First-principles data

| Crystal | Space group | Method | Result |
|---|---|---|---|
| Pt2SeBr2 | Immm | DFT-HSE06 | calculated band gap 1.92 eV |
| Ba4CoO5 | Pmmm | DFT-r2SCAN | volume 18.9 Å³ per atom |